Calculated properties

Within r2SCAN+rVV10, the (100) surface of Nb3B2 (space group P4/mbm) (12.4 Å film) is found to have a density of states within about 0.2 eV of the Fermi level of 0.458 states/eV per atom.
A freestanding sheet of lanthanum diiodide (space group I4/mmm) (1-layer) was studied in r2SCAN+rVV10, where its density of states within about 0.2 eV of the Fermi level equals 0.353 states/eV per atom.
The (0001) surface of hcp K (space group P63/mmc) (3.9 Å film) was studied in PBE, where its density of states within about 0.2 eV of the Fermi level equals 0.769 states/eV per atom.
N3 Ta2 W1 (space group P6̄2m) was studied in PBEsol, where its density of states within about 0.2 eV of the Fermi level equals 0.492 states/eV per atom, its shear modulus (Hill average) equals 142.7 GPa, its Young's modulus (Hill average) equals 376.0 GPa, its elastic constant C11 equals 494.0 GPa, its elastic constant C12 equals 285.9 GPa and its elastic constant C13 equals 220.7 GPa.
the (110) face-centered cubic platinum surface (12.5 Å thin film) was studied in r2SCAN, where its density of states within about 0.2 eV of the Fermi level equals 1.700 states/eV per atom.
the (111) L12 La₃In surface (11.7 Å thin film) was studied in r2SCAN (remark: doubtful), where its density of states within about 0.2 eV of the Fermi level equals 1.201 states/eV per atom.
Within PBE, the (11-20) surface of VWCN (space group R3m) (7.5 Å film) is found to have a density of states within about 0.2 eV of the Fermi level of 0.626 states/eV per atom.
the (101̄0) C14 Laves phase TaCo₂ surface (8.1 Å thin film) was studied in r2SCAN (remark: doubtful: the average over energy may be far from the value at the Fermi level itself, and can even change the other way), where its density of states within about 0.2 eV of the Fermi level equals 1.308 states/eV per atom.
L21 MnNi₂Al was studied in PBEsol, where its density of states within about 0.2 eV of the Fermi level equals 0.656 states/eV per atom, its mean Fermi velocity equals 4.363 10⁵ m/s, its spin polarisation near the Fermi level equals -33.02 % and its largest spin moment on one atom equals 3.215 μB.
Within LDA (VWN), the (111) Co3 Fe1 surface (space group Pm3̄m) (6.0 Å thin film) is found to have a density of states within about 0.2 eV of the Fermi level of 1.113 states/eV per atom, a spin polarisation near the Fermi level of -47.65 % and a largest spin moment on one atom of 2.624 μB.
Within LDA, the (010) Ir1 O4 Ti1 surface (space group Cmmm) (9.8 Å thin film) is found to have a density of states within about 0.2 eV of the Fermi level of 0.517 states/eV per atom.
A (111) film of Ag (about 12 Å thick, with Al for the outermost Ag) was studied in revPBE, where its density of states within about 0.2 eV of the Fermi level equals 0.332 states/eV per atom.
Within PBE, the (11-20) surface of HfNbC2 (space group R-3m) (4.8 Å film) is found to have a density of states within about 0.2 eV of the Fermi level of 0.559 states/eV per atom.
Within LDA, a freestanding sheet of Te4 Ti1 V1 (space group P2/m) (1-layer) is found to have a density of states within about 0.2 eV of the Fermi level of 0.667 states/eV per atom, a spin polarisation near the Fermi level of 31.57 % and a largest spin moment on one atom of 0.934 μB.
A freestanding sheet of Ge1 S1 Se1 (space group P2/m) (layer count 4) was studied in PBE+D3(BJ), where its density of states within about 0.2 eV of the Fermi level equals 0.131 states/eV per atom.
Within LDA, the (110) Au4 Ti1 surface (space group I4/m) (4.6 Å thin film) is found to have a density of states within about 0.2 eV of the Fermi level of 0.876 states/eV per atom.
the (100) Ag2 Cu1 Sn1 surface (space group Pmn2₁) (6.9 Å thin film) was studied in r2SCAN (remark: doubtful), where its density of states within about 0.2 eV of the Fermi level equals 0.312 states/eV per atom.
A freestanding sheet of Si1 Te3 Zn1 (space group R3m) (1-layer) was studied in rev-vdW-DF2, where its density of states within about 0.2 eV of the Fermi level equals 0.403 states/eV per atom.
Within WC, the (110) surface of TaNiSi (space group F-43m) (9.9 Å film) is found to have a density of states within about 0.2 eV of the Fermi level of 0.375 states/eV per atom.
Within vdW-DF, a slab model of the (010) surface of Mo2 W1 (around 9 Å thick, {110} surface in the parent cubic setting, substitutional Ru on the outermost Mo sites) is found to have a density of states within about 0.2 eV of the Fermi level of 1.283 states/eV per atom.
Within r2SCAN, the (010) Cu1 Li1 Nb1 Zr1 surface (space group Pmm2) (10.9 Å thin film) is found to have a density of states within about 0.2 eV of the Fermi level of 0.873 states/eV per atom.
A freestanding sheet of S2 Si1 Ta2 (space group R3̄m) (layer count 2) was studied in LDA, where its density of states within about 0.2 eV of the Fermi level equals 0.359 states/eV per atom.
Within PBEsol, the (110) As4 Mo5 surface (space group I4/m) (20.3 Å thin film) is found to have a density of states within about 0.2 eV of the Fermi level of 0.524 states/eV per atom.
the (100) C3 Ta2 Zr1 surface (space group P2₁/m) (5.5 Å thin film) was studied in r2SCAN+D3(BJ)-ATM, where its density of states within about 0.2 eV of the Fermi level equals 0.475 states/eV per atom.